Computed values

subsurface H interstitial in Mo(100), 1.3 H atoms/nm², most stable site 2.15 to 4.3 Å deep
functional: RPBE on rescaled rev-vdW-DF2 geometries
remark: the same calculation in rev-vdW-DF2 missed its lab check on pure metals
energy relative to H on the surface: 1.21 eV

H absorbed interstitially below the stepped Ir(211) surface, the most weakly bound atom of an adsorbed layer of 15.1 H atoms/nm² (11 per cell), with the others left on the surface, most stable site up to 2.15 Å deep
functional: r2SCAN+rVV10 on rescaled rev-vdW-DF2 geometries
remark: the same calculation in rev-vdW-DF2 missed its lab check on pure metals
energy relative to H on the surface: 1.41 eV

subsurface interstitial H under the Si-terminated ZrSi2(021) surface, axes c < a < b, the most weakly bound atom of an adsorbed layer of 9.8 H atoms/nm² (6 per cell), with the others left on the surface, most stable site up to 2.58 Å deep
functional: rev-vdW-DF2
remark: this method missed its lab check on pure metals
energy relative to H on the surface: 0.91 eV

subsurface H interstitial in Ru(10-10), the most weakly bound atom of an adsorbed layer of 14.4 H atoms/nm² (10 per cell), with the others left on the surface, most stable site up to 2.15 Å deep
functional: BEEF-vdW on rescaled rev-vdW-DF2 geometries
remark: the same calculation in rev-vdW-DF2 missed its lab check on pure metals
energy relative to H on the surface: 0.74 eV